DFT results

1. aluminum–N(CH3)3 fragment on the Al/Rh-terminated RhAl(110) surface: rev-vdW-DF2 shortest interfacial Al–Rh bond, adsorbate Al to surface Rh 2.35 Å, shortest Al-Al bond length at the adsorbate/surface interface 2.82 Å, internal Al-N bond length of the adsorbate 2.04 Å, internal C-N bond length of the adsorbate 1.49 Å